At the r²SCAN level, a (100)-oriented surface of BaIrAs2 (No. 12) shows a work function of 4.2 eV.